First-principles data

## O vacancy plus added H and F near the interface between amorphous HfO2 and the amorphous In3GaZn2O8 beneath it, 0.5 Å into the amorphous In3GaZn2O8 from interface 1
r2SCAN meta-GGA results
remark: one site in one model; shallow levels aren't counted
stable charge state across the a-In3GaZn2O8 band gap: 2 e

## an O vacancy with added 2 F near the interface of amorphous Al2O3 on amorphous In3GaZn2O8, 6.7 Å into the amorphous In3GaZn2O8 from interface 2
HISS results
remark: one site in one model; shallow levels aren't counted
stable charge state across the a-In3GaZn2O8 band gap: 0.00 e